Computed values

crystal & case & method & remark & segregation energy from a substitutional site in bulk W (negative if bound) (most stable site) [eV] \\
\hline
Re impurity at the Sigma 3 (112) symmetric tilt boundary about [1-10] in bcc W & 1 solute atom per 0.74 nm² & RPBE & the same calculation in r2SCAN missed its lab check & -0.25 \\